First-principles data

With r2SCAN, we obtain for the (1 0 1) surface of La<sub>2</sub>O<sub>2</sub>Te (lanthanum oxytelluride) (space group I4/mmm, tetragonal) (outermost layer La, subsurface O, from the bulk band edges) an ionization potential (IP) of 2.9 eV.
Calculations on the (1 1 0) CaNiPt surface (space group Imma, orthorhombic) (outermost layer half a plane of NiPt, subsurface Ca) with r2SCAN yield a workfunction of 3.4 eV.
Calculations on the (0 0 1) InSbSe<sub>3</sub> surface (space group Pnma, orthorhombic) (outermost layer Se, subsurface Sb, from the bulk band edges) with HSE06 yield an ionization potential (IP) of 6.0 eV.
With r2SCAN with HSE06 band edges, we obtain for a Mg-on-Ga antisite in inverse spinel magnesium gallate (space group Imma, orthorhombic) (Wyckoff position 4a (0, 0, 0)) (remark: further charges may be stable) a 0–0 transition energy for electron capture starting from charge state 0 of 3.16 eV, a lattice relaxation energy for electron capture by the 0 charge state of 1.20 eV, a mean phonon energy of the q → q − 1 electron-capture transition with q = 0 of 59 meV, a S (Huang–Rhys, lower bound) for e⁻ capture at q = 0 of 20.3, a configuration-coordinate crossing-point barrier for electron capture by the 0 charge state of 0.80 eV and a peak photon energy emitted if electron capture by the 0 charge state is radiative of 1.96 eV.
Calculations on Sb on Ge's site in ilmenite-type ZnGeO3 (space group R-3) with r2SCAN with HSE06 band edges (remark: further charges may be stable) yield a no. of unpaired e⁻ (charge +1) of 0.00 and a no. of unpaired e⁻ (charge 0) of 1.
With r2SCAN+rVV10, we obtain for a small hole polaron in AgCuCdGeSe<sub>4</sub> (space group I-4, tetragonal) (remark: no self-trapped carrier was found) a trapping energy of 0.00 eV.
Calculations on the (0 1 0) Hf<sub>2</sub>ZrPtAu<sub>2</sub>Al<sub>3</sub> surface (space group Amm2, orthorhombic) (outermost layer Au, subsurface Hf) with r2SCAN yield a workfunction of 4.5 eV.
Calculations on Al vacancy in Al4C2SeS (space group I-4) with r2SCAN with HSE06 band edges yield a 0–0 transition energy for electron capture starting from charge state +2 of 1.38 eV, a lattice relaxation energy for electron capture by the +2 charge state of 0.48 eV, a mean phonon energy of the q → q − 1 electron-capture transition with q = +2 of 46 meV, a S (Huang–Rhys, lower bound) for e⁻ capture at q = +2 of 10.4, a configuration-coordinate crossing-point barrier for electron capture by the +2 charge state of 0.43 eV and a peak photon energy emitted if electron capture by the +2 charge state is radiative of 0.90 eV.
Calculations on the (1 0 3) BaRh<sub>2</sub>GaGe surface (space group I4mm, tetragonal) (outermost layer Rh, subsurface Ge) with r2SCAN yield a workfunction of 3.5 eV.
With r2SCAN, we obtain for a substitutionally disordered alloy of V<sub>0.5</sub>Ta<sub>0.5</sub>B<sub>2</sub> (space group P6/mmm, hexagonal) an enthalpy of formation of -0.7 eV atom⁻¹.
With r2SCAN with HSE06 band edges, we obtain for a vacant N site in γ-silicon nitride a triple donor level (2+/3+) above E<sub>v</sub> of 1.08 eV, a triple donor level (2+/3+) below E<sub>c</sub> of 3.67 eV, a double donor level (1+/2+) above E<sub>v</sub> of 1.38 eV, a double donor level (1+/2+) below E<sub>c</sub> of 3.37 eV, a donor level (0/1+) above E<sub>v</sub> of 3.93 eV and a donor ionization energy (0/1+) of 0.82 eV.
Calculations on a neutral vacant Mg site in BaMgSi (space group P4/nmm, tetragonal) (Mg-rich regime) with r2SCAN yield an E<sub>f</sub> (unrelaxed) of 2.42 eV.
Calculations on the (001) surface of (H3O)CdCl3 (space group Pnma) (ending in H2Cl over O, from the bulk band edges) with r2SCAN+rVV10 yield a conduction band minimum below the vacuum level of 3.4 eV.
With HSE06, we obtain for a vacant N site in Ba<sub>4</sub>B<sub>2</sub>ON<sub>4</sub> (space group Cmce, orthorhombic) (remark: further charges may be stable) a donor level (0/1+) above E<sub>v</sub> of 3.19 eV, a donor ionization energy (0/1+) of 0.82 eV, an acceptor ionization energy (1-/0) of 3.49 eV, an acceptor level (1-/0) below E<sub>c</sub> of 0.52 eV, a double acceptor level (2-/1-) above E<sub>v</sub> of 3.74 eV and a double acceptor level (2-/1-) below E<sub>c</sub> of 0.27 eV.
With r2SCAN, we obtain for the (0001) Au<sub>2</sub>Al<sub>2</sub>Sn surface (space group P6<sub>3</sub>/mmc, hexagonal) (outermost layer Sn, subsurface Au and, on the other side, outermost layer Au, subsurface Al) a surface energy averaged over both terminations of 0.90 J/m^2 and a mean direction-averaged surface stress (tensile positive) of -0.5 N/m.
With r2SCAN with HSE06 band edges, we obtain for a Ga-on-S antisite in monoclinic gallium(III) sulfide (Wyckoff position 4a (0.2, 0.09, 0.63)) (remark: further charges may be stable) a FWHM at 300 K of the luminescence from hole capture by a centre of charge 0 of 0.40 eV.
Calculations on a vacant B site in Sr<sub>3</sub>SbBO<sub>3</sub> (space group P6<sub>3</sub>/mmc, hexagonal) with r2SCAN with HSE06 band edges yield a 0–0 transition energy for electron capture starting from charge state -2 of 1.66 eV, a lattice relaxation energy for electron capture by the -2 charge state of 0.71 eV, a mean phonon energy of the q → q − 1 electron-capture transition with q = -2 of 47 meV, a S (Huang–Rhys, lower bound) for e⁻ capture at q = -2 of 15.2, a configuration-coordinate crossing-point barrier for electron capture by the -2 charge state of 0.32 eV and a peak photon energy emitted if electron capture by the -2 charge state is radiative of 0.95 eV.
With HSE06, we obtain for the complex formed by an Y-for-La substitution and a Sr-for-La substitution in hexagonal lanthanum oxide (space group P-3m1, trigonal) (remark: the host may rearrange around Sr_La–Y_La(+1)) a M<sub>tot</sub> (q = +1) of 2 Bohr magnetons.
Calculations on an In-for-Sn substitution in L21 Ru<sub>2</sub>TiSn (growth conditions giving the lowest defect formation energy) with r2SCAN with HSE06 band edges (remark: Its formation energy is below zero at every Fermi level, so either the crystal takes up this defect in bulk, or a competing phase that would limit it isn't listed) yield an energy of defect formation with the Fermi level at the gap centre of -0.73 eV.
With r2SCAN, we obtain for the (0 0 1) Ca<sub>2</sub>Al<sub>3</sub>Si<sub>4</sub> surface (space group Cmc2<sub>1</sub>, orthorhombic) (outermost layer Ca, subsurface 2 Si) a workfunction of 2.6 eV.
With r2SCAN+rVV10, we obtain for the (101) surface of BiAuCl6 (space group P-1) (ending in Cl (out of 4 Cl) over Cl, Cl, 3 Cl (out of 4 Cl) and Cl, from the bulk band edges) a conduction band minimum below the vacuum level of 6.5 eV.
Calculations on the (01-12) surface of Ba3Lu4O9 (space group R32) (ending in O over Ba, from the bulk band edges) with r2SCAN yield an ionization potential (IP) of 4.1 eV.
With r2SCAN, we obtain for the (01-12) huntite-type holmium aluminum borate surface (outermost layer O, subsurface AlBO (out of HoAlB<sub>2</sub>O<sub>2</sub>), O and O, from the bulk band edges) (remark: 4f levels left out) a conduction band minimum below the vacuum level of 1.4 eV.
Calculations on diffusion of interstitial C in wurtzite aluminum nitride (doubly positive) with CCSD(T) embedded in RPA+ (remark: this method missed its lab check) yield an energy barrier for diffusion within the (0 0 1) plane of 1.43 eV.